Calculated properties

## La7Rh3 (P63mc)
r²SCAN results
ΔEf: -0.57 eV/atom

## ZrNbZn4 (F-43m)
r²SCAN results
ΔEf: -0.28 eV/atom